* interstitial C near the interface of SiO2 on 4H-SiC(11-20), 0.8 Å into the amorphous SiO2 from interface 1, bonded to 1 C + 1 O at charge +2, bonded to 1 C + 1 O + 1 Si at charge 0: HSE06 (remark: one site in one model; a metastable level; this method missed its lab check) E(+1/0) − EV, with EV of amorphous SiO₂ 3.01 eV, trap depth below the conduction band of amorphous SiO₂, +1/0 transition 4.46 eV
* vacant O site near the boundary between SiO₂ and GaN(1-100), site in the amorphous SiO₂ film, 2.2 Å off interface 2, CN = 2 (Si): HSE06 (remark: one site in one model; a metastable level; this method missed its lab check) E(+1/0) − EV, with EV of amorphous SiO₂ 2.14 eV, trap depth below the conduction band of amorphous SiO₂, +1/0 transition 5.34 eV